r²SCAN gives Y₃O₄Cl (space group No. 63) an average on-site force constant of Y of 258 N/m, an average on-site force constant of O of 183 N/m and an average on-site force constant of Cl of 32 N/m.